{"formula": "Si (Fd-3m) doped with 1.85 at.% substitutional B (9.2×10²⁰ cm⁻³)", "case": "periodic array of neutral dopants, at the undoped r2SCAN lattice, no spin-orbit coupling", "xc": "HSE06 on r²SCAN geometries", "remark": "not checked against measurements", "shift of the valence band edge on doping (aligned at the host's cores) [eV]": 0.128, "spectral weight kept by the valence band edge [%]": 99, "share of the valence band edge on B [%]": 2.5, "shift of the conduction band edge on doping (aligned at the host's cores) [eV]": 0.077, "spectral weight kept by the conduction band edge [%]": 99, "share of the conduction band edge on B [%]": 0.7}
{"formula": "3C-SiC (F-43m) with Al on 6.25% of the Si sites (3.0×10²¹ cm⁻³)", "case": "periodic array of neutral dopants, at the undoped r2SCAN lattice, no spin-orbit coupling", "xc": "TASK on r²SCAN geometries", "remark": "not checked against measurements", "shift of the valence band edge on doping (aligned at the host's cores) [eV]": 0.134, "spectral weight kept by the valence band edge [%]": 93, "share of the valence band edge on Al [%]": 2.8, "shift of the conduction band edge on doping (aligned at the host's cores) [eV]": 0.140, "spectral weight kept by the conduction band edge [%]": 99, "share of the conduction band edge on Al [%]": 3.0}
{"formula": "heavily As-doped 4H-SiC (P6_3mc) with 6.25% substitution on the Si sublattice (3.0×10²¹ cm⁻³)", "case": "periodic array of neutral dopants, site beside 4 C (quasi-cubic), at the undoped r2SCAN lattice, site symmetry 3m, no spin-orbit coupling", "xc": "TASK on r²SCAN geometries", "remark": "not checked against measurements; another form is close in energy, and other methods may prefer it", "shift of the valence band edge on doping (aligned at the host's cores) [eV]": -0.089, "spectral weight kept by the valence band edge [%]": 97, "share of the valence band edge on As [%]": 0.8, "shift of the conduction band edge on doping (aligned at the host's cores) [eV]": -0.191, "spectral weight kept by the conduction band edge [%]": 98, "share of the conduction band edge on As [%]": 9.7}
{"formula": "3C-SiC (F-43m) containing 3.0×10²¹ cm⁻³ of substitutional P_C (6.25% of the C sublattice)", "case": "periodic array of neutral dopants, at the undoped r2SCAN lattice, no spin-orbit coupling", "xc": "TASK on r²SCAN geometries", "remark": "not checked against measurements", "shift of the valence band edge on doping (aligned at the host's cores) [eV]": 0.019, "spectral weight kept by the valence band edge [%]": 94, "share of the valence band edge on P [%]": 9.9, "shift of the conduction band edge on doping (aligned at the host's cores) [eV]": -0.266, "spectral weight kept by the conduction band edge [%]": 99, "share of the conduction band edge on P [%]": 5.6}
{"formula": "crystalline Si3Ge (P-4m2) with 7.5×10²⁰ cm⁻³ of Bi impurities at 2.08% Si-site occupancy", "case": "ordered alloy, periodic array of neutral dopants, site beside 2 Si and 2 Ge, at the undoped r2SCAN lattice, site symmetry mm2, no spin-orbit coupling", "xc": "LAK on r²SCAN geometries", "remark": "not checked against measurements; another form is close in energy, and other methods may prefer it", "shift of the valence band edge on doping (aligned at the host's cores) [eV]": -0.024, "spectral weight kept by the valence band edge [%]": 98, "share of the valence band edge on Bi [%]": 2.9, "shift of the conduction band edge on doping (aligned at the host's cores) [eV]": -0.036, "spectral weight kept by the conduction band edge [%]": 98, "share of the conduction band edge on Bi [%]": 1.9}
{"formula": "Nb-doped 2H-MoS2 (P63/mmc) with 2% of Mo sites substituted (3.7×10²⁰ cm⁻³)", "case": "bulk layered crystal, periodic array of neutral dopants, at the undoped r2SCAN+rVV10 lattice, no spin-orbit coupling", "xc": "TASK on r²SCAN+rVV10 geometries", "remark": "not checked against measurements", "shift of the valence band edge on doping (aligned at the host's cores) [eV]": 0.046, "spectral weight kept by the valence band edge [%]": 97, "share of the valence band edge on Nb [%]": 1.8, "shift of the conduction band edge on doping (aligned at the host's cores) [eV]": 0.015, "spectral weight kept by the conduction band edge [%]": 98, "share of the conduction band edge on Nb [%]": 0.2}
{"formula": "Ge (Fd-3m) doped with 1.56 at.% substitutional C (6.8×10²⁰ cm⁻³)", "case": "periodic array of neutral dopants, at the undoped r2SCAN lattice, no spin-orbit coupling, conduction band edge taken at L", "xc": "HSE06 on r²SCAN geometries", "remark": "not checked against measurements", "shift of the valence band edge on doping (aligned at the host's cores) [eV]": -0.017, "spectral weight kept by the valence band edge [%]": 97, "share of the valence band edge on C [%]": 1.2, "shift of the conduction band edge on doping (aligned at the host's cores) [eV]": -0.086, "spectral weight kept by the conduction band edge [%]": 95, "share of the conduction band edge on C [%]": 1.1}
{"formula": "Hf-doped In2O3 (Ia-3, 9.5×10²⁰ cm⁻³, 3.12% of In sites substituted)", "case": "periodic array of neutral dopants, site beside 6 O, at the undoped r2SCAN lattice, site symmetry 2, no spin-orbit coupling", "xc": "TASK on r²SCAN geometries", "remark": "not checked against measurements; another form is close in energy, and other methods may prefer it", "shift of the valence band edge on doping (aligned at the host's cores) [eV]": -0.052, "spectral weight kept by the valence band edge [%]": 94, "share of the valence band edge on Hf [%]": 0.1, "shift of the conduction band edge on doping (aligned at the host's cores) [eV]": -0.003, "spectral weight kept by the conduction band edge [%]": 99, "share of the conduction band edge on Hf [%]": 0.7}
{"formula": "Sn-doped InP (F-43m, 6.1×10²⁰ cm⁻³, 3.12% of In sites substituted)", "case": "periodic array of neutral dopants, at the undoped r2SCAN+rVV10 lattice, no spin-orbit coupling", "xc": "TASK on r²SCAN geometries", "remark": "not checked against measurements; its carriers are neither clearly free nor bound", "shift of the valence band edge on doping (aligned at the host's cores) [eV]": -0.027, "spectral weight kept by the valence band edge [%]": 100, "share of the valence band edge on Sn [%]": 0.5, "spin splitting of the valence band edge (minority minus majority) [eV]": 0.014}
{"formula": "Zr-substituted InGaZnO4 (R3m, 11.1% of the Zn sublattice, 1.4×10²¹ cm⁻³)", "case": "crystal with Ga and Zn in separate layers, periodic array of neutral dopants, at the undoped r2SCAN lattice, no spin-orbit coupling", "xc": "LAK on r²SCAN geometries", "remark": "not checked against measurements", "shift of the valence band edge on doping (aligned at the host's cores) [eV]": -0.205, "spectral weight kept by the valence band edge [%]": 68, "share of the valence band edge on Zr [%]": 0.3, "shift of the conduction band edge on doping (aligned at the host's cores) [eV]": -0.029, "spectral weight kept by the conduction band edge [%]": 98, "share of the conduction band edge on Zr [%]": 0.7}
{"formula": "Si:As (Fd-3m, 3.12 at.% substitutional, N_As = 1.5×10²¹ cm⁻³)", "case": "periodic array of neutral dopants, at the undoped r2SCAN lattice, no spin-orbit coupling", "xc": "LAK on r²SCAN geometries", "remark": "not checked against measurements", "shift of the valence band edge on doping (aligned at the host's cores) [eV]": -0.102, "spectral weight kept by the valence band edge [%]": 99, "share of the valence band edge on As [%]": 3.0, "shift of the conduction band edge on doping (aligned at the host's cores) [eV]": -0.116, "spectral weight kept by the conduction band edge [%]": 93, "share of the conduction band edge on As [%]": 7.2}
{"formula": "Ge (Fd-3m) doped with 0.463 at.% substitutional Ga (2.0×10²⁰ cm⁻³)", "case": "periodic array of neutral dopants, at the undoped r2SCAN lattice, no spin-orbit coupling, conduction band edge taken at L", "xc": "LAK on r²SCAN geometries", "remark": "not checked against measurements", "shift of the valence band edge on doping (aligned at the host's cores) [eV]": 0.034, "spectral weight kept by the valence band edge [%]": 99, "share of the valence band edge on Ga [%]": 0.9, "shift of the conduction band edge on doping (aligned at the host's cores) [eV]": 0.019, "spectral weight kept by the conduction band edge [%]": 99, "share of the conduction band edge on Ga [%]": 0.3}
{"formula": "Sb-doped SiGe (F-43m, 2.2×10²⁰ cm⁻³, 0.926% of Si sites substituted)", "case": "ordered alloy, periodic array of neutral dopants, at the undoped r2SCAN lattice, no spin-orbit coupling", "xc": "r²SCAN", "remark": "not checked against measurements", "shift of the valence band edge on doping (aligned at the host's cores) [eV]": -0.013, "spectral weight kept by the valence band edge [%]": 100, "share of the valence band edge on Sb [%]": 0.7, "shift of the conduction band edge on doping (aligned at the host's cores) [eV]": -0.021, "spectral weight kept by the conduction band edge [%]": 99, "share of the conduction band edge on Sb [%]": 1.7}
{"formula": "N-doped SiGe (F-43m, 7.3×10²⁰ cm⁻³, 3.12% of Ge sites substituted)", "case": "ordered alloy, periodic array of neutral dopants, at the undoped r2SCAN lattice, site symmetry 3m, no spin-orbit coupling", "xc": "HSE06 on r²SCAN geometries", "remark": "not checked against measurements", "shift of the valence band edge on doping (aligned at the host's cores) [eV]": -0.047, "spectral weight kept by the valence band edge [%]": 88, "share of the valence band edge on N [%]": 1.5, "spin splitting of the valence band edge (minority minus majority) [eV]": -0.020}
{"formula": "2H-MoS2 (space group P63/mmc) doped with 2.3×10²¹ cm⁻³ tantalum occupying 12.5% of the molybdenum sites", "case": "bulk layered crystal, periodic array of neutral dopants, at the undoped r2SCAN+rVV10 lattice, no spin-orbit coupling", "xc": "r²SCAN on r²SCAN+rVV10 geometries", "remark": "not checked against measurements", "shift of the valence band edge on doping (aligned at the host's cores) [eV]": 0.231, "spectral weight kept by the valence band edge [%]": 91, "share of the valence band edge on Ta [%]": 8.4, "shift of the conduction band edge on doping (aligned at the host's cores) [eV]": 0.100, "spectral weight kept by the conduction band edge [%]": 89, "share of the conduction band edge on Ta [%]": 1.3}
{"formula": "β-Ga2O3 (C2/m) with Ti on 2.5% of the Ga sites (9.5×10²⁰ cm⁻³)", "case": "periodic array of neutral dopants, site beside 6 O, at the undoped r2SCAN lattice, no spin-orbit coupling", "xc": "LAK on r²SCAN geometries", "remark": "not checked against measurements; dopant states pin the Fermi level, so the carrier count is an estimate", "shift of the valence band edge on doping (aligned at the host's cores) [eV]": -0.013, "spectral weight kept by the valence band edge [%]": 99, "share of the valence band edge on Ti [%]": 0.1, "spin splitting of the valence band edge (minority minus majority) [eV]": -0.001, "shift of the conduction band edge on doping (aligned at the host's cores) [eV]": 0.068, "spectral weight kept by the conduction band edge [%]": 85}
{"formula": "Si3Ge (space group P-4m2) with 12.5% of the Ge atoms replaced by Sb (1.5×10²¹ cm⁻³)", "case": "ordered alloy, periodic array of neutral dopants, at the undoped r2SCAN lattice, no spin-orbit coupling", "xc": "HSE06 on r²SCAN geometries", "remark": "not checked against measurements", "shift of the valence band edge on doping (aligned at the host's cores) [eV]": -0.080, "spectral weight kept by the valence band edge [%]": 99, "share of the valence band edge on Sb [%]": 5.8, "shift of the conduction band edge on doping (aligned at the host's cores) [eV]": -0.269, "spectral weight kept by the conduction band edge [%]": 93, "share of the conduction band edge on Sb [%]": 10}
{"formula": "Ge-doped InAs (F-43m, 5.6×10²⁰ cm⁻³, 3.12% of In sites substituted)", "case": "periodic array of neutral dopants, at the undoped r2SCAN+rVV10 lattice, no spin-orbit coupling", "xc": "r²SCAN", "remark": "not checked against measurements", "shift of the valence band edge on doping (aligned at the host's cores) [eV]": -0.036, "spectral weight kept by the valence band edge [%]": 99, "share of the valence band edge on Ge [%]": 0.3, "shift of the conduction band edge on doping (aligned at the host's cores) [eV]": -0.167, "spectral weight kept by the conduction band edge [%]": 90, "share of the conduction band edge on Ge [%]": 3.9}
{"formula": "β-Ga2O3:W (C2/m, [W] = 9.5×10²⁰ cm⁻³, on 2.5% of Ga sites)", "case": "periodic array of neutral dopants, site beside 6 O, at the undoped r2SCAN lattice, no spin-orbit coupling", "xc": "LAK on r²SCAN geometries", "remark": "not checked against measurements; dopant states pin the Fermi level, so the carrier count is an estimate", "shift of the valence band edge on doping (aligned at the host's cores) [eV]": -0.025, "spectral weight kept by the valence band edge [%]": 99, "share of the valence band edge on W [%]": 0.1, "spin splitting of the valence band edge (minority minus majority) [eV]": 0.011, "shift of the conduction band edge on doping (aligned at the host's cores) [eV]": 0.060, "spectral weight kept by the conduction band edge [%]": 78}
{"formula": "Si-doped InAs (F-43m, 5.6×10²⁰ cm⁻³, 3.12% of In sites substituted)", "case": "periodic array of neutral dopants, at the undoped r2SCAN+rVV10 lattice, no spin-orbit coupling", "xc": "HSE06 on r²SCAN geometries", "remark": "not checked against measurements", "shift of the valence band edge on doping (aligned at the host's cores) [eV]": -0.058, "spectral weight kept by the valence band edge [%]": 97, "share of the valence band edge on Si [%]": 0.3, "shift of the conduction band edge on doping (aligned at the host's cores) [eV]": -0.147, "spectral weight kept by the conduction band edge [%]": 95, "share of the conduction band edge on Si [%]": 2.3}
{"formula": "SnO2 (P42/mnm) doped on the Sn site at an atomic ratio Ge/(Ge + Sn) = 3.12% (8.6×10²⁰ cm⁻³)", "case": "periodic array of neutral dopants, at the undoped r2SCAN lattice, no spin-orbit coupling", "xc": "LAK on r²SCAN geometries", "remark": "not checked against measurements", "shift of the valence band edge on doping (aligned at the host's cores) [eV]": 0.045, "spectral weight kept by the valence band edge [%]": 97, "share of the valence band edge on Ge [%]": 0.0, "shift of the conduction band edge on doping (aligned at the host's cores) [eV]": -0.066, "spectral weight kept by the conduction band edge [%]": 99, "share of the conduction band edge on Ge [%]": 2.3}
{"formula": "Ge (Fd-3m) doped with 1.56 at.% substitutional Te (6.8×10²⁰ cm⁻³)", "case": "periodic array of neutral dopants, at the undoped r2SCAN lattice, no spin-orbit coupling, conduction band edge taken at L", "xc": "HSE06 on r²SCAN geometries", "remark": "not checked against measurements", "shift of the valence band edge on doping (aligned at the host's cores) [eV]": -0.114, "spectral weight kept by the valence band edge [%]": 97, "share of the valence band edge on Te [%]": 2.4, "shift of the conduction band edge on doping (aligned at the host's cores) [eV]": -0.163, "spectral weight kept by the conduction band edge [%]": 93, "share of the conduction band edge on Te [%]": 2.7}
{"formula": "β-Ga2O3:Mo (C2/m, [Mo] = 6.3×10²⁰ cm⁻³, on 1.67% of Ga sites)", "case": "periodic array of neutral dopants, site beside 6 O, at the undoped r2SCAN lattice, no spin-orbit coupling", "xc": "TASK on r²SCAN geometries", "remark": "not checked against measurements", "shift of the valence band edge on doping (aligned at the host's cores) [eV]": -0.013, "spectral weight kept by the valence band edge [%]": 99, "share of the valence band edge on Mo [%]": 0.0, "spin splitting of the valence band edge (minority minus majority) [eV]": 0.005, "shift of the conduction band edge on doping (aligned at the host's cores) [eV]": 0.050, "spectral weight kept by the conduction band edge [%]": 98}
{"formula": "F-43m GaAs with [Mg_Ga] = 1.4×10²¹ cm⁻³ (6.25% of Ga sites)", "case": "periodic array of neutral dopants, at the undoped r2SCAN lattice, no spin-orbit coupling", "xc": "HSE06 on r²SCAN geometries", "remark": "not checked against measurements", "shift of the valence band edge on doping (aligned at the host's cores) [eV]": 0.089, "spectral weight kept by the valence band edge [%]": 98, "share of the valence band edge on Mg [%]": 0.7, "shift of the conduction band edge on doping (aligned at the host's cores) [eV]": 0.156, "spectral weight kept by the conduction band edge [%]": 92, "share of the conduction band edge on Mg [%]": 0.4}